First-principles data

We ran PBE+D3(BJ) on hexagonal Mo₃TaS₈ (space group P6̄m2, #187) and found that its D(E) averaged from about 0.4 eV below to about 0.4 eV above EF is 0.173 states/eV per atom.